With r2SCAN+rVV10, we obtain for I41/a CaWO4(001) on Fd-3m Si(110), fit 3 a work of separation per unit area of 1.05 J/m^2, a shortest distance across the interface of 1.71 angstrom and a potential step due to the interface dipole of -0.784 eV.

Calculations on mullite-type Bi2Al4O9(001) on tetragonal Sr3Ti2O7(001) with r2SCAN+rVV10 with HSE06 band edges yield a valence band offset ΔEv (positive if lower in Sr3Ti2O7) of -0.186 eV and a conduction band offset ΔEc (positive if lower in Sr3Ti2O7) of 0.221 eV.

Calculations on monoclinic SrGa4O7(001) covered by body-centered cubic Ta(110) with r2SCAN+rVV10 (remark: this method failed a lab check: work of separation) yield a work of separation per unit area of 2.66 J/m^2.

With r2SCAN+rVV10, we obtain for sodalite-type Ca4Al6O13(100) covered by face-centered cubic Pt(100) a shortest distance across the interface of 2.08 angstrom and a potential step due to the interface dipole of 1.32 eV.

Experiment gives Ag on CdSe a Schottky barrier for electrons of 0.43 eV (300 K, n-type). With r2SCAN+rVV10 with HSE06 band edges, we obtain for a 3C-Ag(100)/hexagonal CdSe(10-10) Schottky contact, lattice match 4 (remark: this method failed a lab check: a barrier's change between two metals on one substrate) a Schottky barrier height for electrons of 0.115 eV and a Schottky barrier height for holes of 1.34 eV.

With r2SCAN+rVV10, we obtain for tetragonal Bi2O2Se(103) covered by orthorhombic perovskite BaTiO3(010) a work of separation per unit area of 1.18 J/m^2, a shortest distance across the interface of 1.85 angstrom and a potential step due to the interface dipole of -0.146 eV.

With r2SCAN, we obtain for BaZnS2 (space group Pnma) a net magnetization of 0.0 μB/atom.

Calculations on B1 LaBi(100) covered by cubic MgAg(100) with r2SCAN+rVV10 yield a work of separation per unit area of 1.45 J/m^2, a shortest distance across the interface of 3.18 angstrom and a ΔΦ (MgAg relative to LaBi) of 0.404 eV.

With r2SCAN+rVV10, we obtain for Pmmn Ag3Sn(100) on Pnma LaInO3(110) a shortest distance across the interface of 2.11 angstrom and a potential step due to the interface dipole of 1.24 eV.

Calculations on orthorhombic MgB4(101) on chalcopyrite AgInTe2(001) with r2SCAN+rVV10 with HSE06 band edges yield a valence band offset ΔEv (positive if lower in AgInTe2) of 0.208 eV and a conduction band offset ΔEc (positive if lower in AgInTe2) of 0.0846 eV.

With r2SCAN, we obtain for the interface between Pt and a-HfO2 (remark: a learned potential made the glass) a separated-electrode WF of 5.38 eV and an unrelaxed work of adhesion of 1.49 J/m^2.

With r2SCAN+rVV10, we obtain for I4/mmm KrF2(101) on I-42m Zr3GeO8(001) a work of separation per unit area of 1.19 J/m^2, a shortest distance across the interface of 1.98 angstrom and a potential step due to the interface dipole of 0.229 eV.

Calculations on In0.25Al0.125Ga0.625As/AlAs0.75Sb0.25 on GaAs(001) with HSE06+SOC yield a conduction band offset ΔEc (positive if lower in In0.25Al0.125Ga0.625As) of 0.153 eV, a valence band offset ΔEv (positive if lower in AlAs0.75Sb0.25) of 0.0968 eV, a computed bandgap of In0.25Al0.125Ga0.625As of 1.16 eV and a computed bandgap of AlAs0.75Sb0.25 of 1.41 eV.

With r2SCAN+rVV10, we obtain for Pn-3m SiC2N4(100) on Pnma YF3(010) a work of separation per unit area of 0.726 J/m^2, a shortest distance across the interface of 1.66 angstrom and a potential step due to the interface dipole of 1.70 eV.

Calculations on Pnma Co2Si(001) on Pnma Ba3GeO(010) with r2SCAN+rVV10 (remark: this method failed a lab check: work of separation) yield a work of separation per unit area of 1.56 J/m^2.

With r2SCAN, we obtain for the HgMgSe2(110) surface (space group I-42d, no. 122) a γ_surf of 0.3 J/m^2.